According to PBEsol+DMFT, Fe2PtB2 [P4/mbm] has a largest paramagnetic-state d-shell local moment at long times of 1.107 μ_B, a maximum short-time (τ = 0) d-shell moment of 2.030 μ_B and a mass enhancement factor of 2.460.
According to PBEsol+DMFT, tetragonal ScRuSn5 [P4/mmm] has a largest paramagnetic-state d-shell local moment at long times of 0.088 μ_B, a maximum short-time (τ = 0) d-shell moment of 1.422 μ_B and a mass enhancement factor of 1.050.